Computed values

alpha-quartz SiO2 (P3221), Sc on Si's site, charge 0, spin 1/2, about C1 symmetry, nucleus: Sc with 4 O at 1.89 to 2.11 Å, part of the defect, 2.11 Å from the atom with the most spin
functional: HSE06
remark: transition-metal guests' couplings missed their lab check; HSE06, which gave the structure, may spread the hole too far
isotropic ⁴⁵Sc hyperfine coupling a: -20.2 MHz
axial ⁴⁵Sc hyperfine coupling b (A∥ = a + 2b): -0.21 MHz